Crystal  Symmetry  Method  Near-Fermi-level density of states (DOS, window half-width ≈ 0.4 eV) [states/eV per atom]  DOS spin polarization near EF [%]  Maximum site-projected spin moment [Bohr magnetons]
monoclinic CrV3O8  C2/m  DFT-PBE  0.453  81.07  2.495